Ir2Co5(001) (space group C2/m, no. 12), 5.6 Å thick film by mTASK → N(E) within ~0.2 eV of EF 0.694 states/eV per atom, spin polarization P close to the Fermi level -55.89 %, largest local magnetic moment (spin contribution) 2.354 μ_B
SrCa2Zn2 (space group Cmmm, no. 65) by r²SCAN+SOC → N(E) within ~0.2 eV of EF 0.780 states/eV per atom
TiNb(110) (space group P4/mmm, no. 123), 12.1 Å thick film by WC → N(E) within ~0.2 eV of EF 1.525 states/eV per atom
Ag5In2Sn2(010) (space group P-1, no. 2), 20.3 Å thick film by DFT (PBEsol) → N(E) within ~0.2 eV of EF 0.338 states/eV per atom